First-principles data

* CaTi2TeO8 [C2/m]: r²SCAN electrons per atom (filled shells, O 2p) 5.0, band centre from the valence band top (filled shells, O 2p) -2.54 eV
* C6H11BrO2 [No. 14]: r²SCAN+rVV10 electrons per atom (filled shells, C 2p) 2.9, band centre from the valence band top (filled shells, C 2p) -3.89 eV, electrons per atom (filled shells, H 1s) 0.7, band centre from the valence band top (filled shells, H 1s) -4.30 eV, electrons per atom (filled shells, O 2p) 4.7, band centre from the valence band top (filled shells, O 2p) -3.40 eV